{"compound": "HfSi4Ge2C7", "space_group": "Cm", "method": "r2SCAN meta-GGA", "excess enthalpy over a mechanical mixture of Imm2 HfSi₆C₇ and Imm2 HfGe₆C₇ [meV/atom]": 7.598}